First-principles data

We ran r2SCAN on Mg8Ni2Pd (C2/m) and found that its plasma energy is 5.33 eV, its rms band velocity at the Fermi level is 6.80 ×10⁵ m/s, its ρλ is 12.4 ×10⁻¹⁶ Ω m², its minimum plasma energy ħω_p is 4.87 eV, its Drude plasma energy (maximum over directions) is 5.56 eV and its ρλ product along the best axis is 11.1 ×10⁻¹⁶ Ω m².
We ran r2SCAN on YbMoO4Cl (P-1) and found that its EFG Vzz (Mo) is 3.31 ×10²¹ V/m², its Mo quadrupolar asymmetry parameter ηQ is 0.74, its Mo NQCC (absolute value) is 1.76 MHz, its highest-frequency Mo NQR line is 0.487 MHz, its EFG Vzz (Cl) is -4.62 ×10²¹ V/m² and its Cl quadrupolar asymmetry parameter ηQ is 0.67.
We ran r2SCAN on In₄Au₃K (#123) and found that its average Bader volume per K atom is 20.4 Å3, its average Bader volume per Au atom is 29.4 Å3 and its average Bader volume per In atom is 23.1 Å3.
We ran r2SCAN on AlCu₃Ca₂Si₄ (#115) and found that its Cu 3d orbital occupancy per atom is 9.7, its centroid of the occupied Cu 3d PDOS (EF = 0) is -3.88 eV, its Al 3p orbital occupancy per atom is 2.3, its centroid of the occupied Al 3p PDOS (EF = 0) is -4.64 eV, its Si 3p orbital occupancy per atom is 3.4 and its centroid of the occupied Si 3p PDOS (EF = 0) is -3.35 eV.
We ran r2SCAN on Ru₂Y₂B₂C (#12) and found that its ρλ figure of merit along the worst transport axis is 60.2 ×10⁻¹⁶ Ω m².
When Sr₈AsP₅ (#82) is calculated with r2SCAN+rVV10, the reflectance at 450 nm is 33 %, the reflectance at 550 nm is 20 %, the reflectance at 633 nm is 15 % and the reflectance at 650 nm is 14 %.
When Ba2PtGe (R3m) is calculated with r2SCAN+rVV10, the plasma energy is 2.37 eV, the rms band velocity at the Fermi level is 3.95 ×10⁵ m/s, the ρλ is 44.7 ×10⁻¹⁶ Ω m², the minimum plasma energy ħω_p is 1.19 eV, the Drude plasma energy (maximum over directions) is 2.78 eV and the ρλ product along the best axis is 34.5 ×10⁻¹⁶ Ω m².
When CoCaN (#131) is calculated with r2SCAN, the separation of the two highest valence bands in the VBM spin channel is 0.15 eV.
We ran r2SCAN shifted to the HSE06 gap on Pd₃Rb₂S₄ (#69) and found that its a-axis refractive index at 589 nm is 2.76, its refractive index at 589 nm for light polarized along b is 2.77 and its n (E ∥ c, λ = 589 nm) is 2.94.
We ran r2SCAN+U on UTlKCl₆ (#163) and found that its local magnetic moment on U is 1.89 μB.
When Rh₅MnTi₂ (#55) is calculated with r2SCAN, the highest spin moment in any atom-centred sphere is 3.66 μB and the energy of the most stable non-altermagnetic spin configuration with respect to the most stable altermagnetic one is -35 meV per magnetic atom.
When PdCo₆Y₁₂ (#204) is calculated with r2SCAN, the ⟨q_Bader⟩(Y) is 1.22 e, the ⟨q_Bader⟩(Co) is -1.82 e and the ⟨q_Bader⟩(Pd) is -2.28 e.
When RbZnSO₄Cl (#14) is calculated with r2SCAN, the Zn NQCC (absolute value) is 8.77 MHz, the highest-frequency Zn NQR line is 2.62 MHz, the EFG Vzz (S) is -2.85 ×10²¹ V/m², the S quadrupolar asymmetry parameter ηQ is 0.35, the S NQCC (absolute value) is 4.78 MHz and the highest-frequency S NQR line is 2.44 MHz.
We ran r2SCAN on Zn₅Y (#191) and found that its L* is 80, its CIELAB red-green coordinate a* is 3, its CIELAB yellow-blue coordinate b* is 4 and its metric chroma C*ab is 5.
We ran r2SCAN on AlWCo₂ (#123) and found that its plasma energy is 4.58 eV, its rms band velocity at the Fermi level is 5.76 ×10⁵ m/s, its ρλ is 14.6 ×10⁻¹⁶ Ω m², its minimum plasma energy ħω_p is 3.87 eV, its Drude plasma energy (maximum over directions) is 4.89 eV and its ρλ product along the best axis is 13.1 ×10⁻¹⁶ Ω m².
We ran r2SCAN on InAuSr₄ (#15) and found that its density of states at the Fermi level with spin-orbit coupling is 0.84 per eV per atom.
We ran r2SCAN on IrPdAgF₆ (#102) and found that its in-plane (ab) electron effective mass is 26 m_e and its conduction-band effective mass along c is 14 m_e.
When LaCaPS (#160) is calculated with r2SCAN+rVV10, the basal-plane hole effective mass is 1.1 m_e and the c-axis hole mass mh,c is 1.1 m_e.
We ran HSE06 on KNbO(SeO3)2 (Cmc21) and found that its theoretical E_gap is 4.41 eV.
We ran r2SCAN on Zn₂Ni₅Mn (#139) and found that its B0 is 174 GPa.
When Co₃HoB₂ (#191) is calculated with r2SCAN, the N(EF) is 0.32 per eV per atom.
We ran r2SCAN on Rh₂SrO₄ (#62) and found that its convex hull distance ΔE_hull is 0.0 meV per atom, its cohesion energy is 5.04 eV per atom and its mass density is 7.38 g cm⁻³.
We ran r2SCAN on MnY₂Ge₂ (#12) and found that its N(EF) is 0.15 per eV per atom.
When Hf2Zr3Rh2 (C2/m) is calculated with r2SCAN, the plasma energy is 3.00 eV, the rms band velocity at the Fermi level is 2.45 ×10⁵ m/s, the ρλ is 14.9 ×10⁻¹⁶ Ω m², the minimum plasma energy ħω_p is 2.65 eV, the Drude plasma energy (maximum over directions) is 3.42 eV and the ρλ product along the best axis is 12.1 ×10⁻¹⁶ Ω m².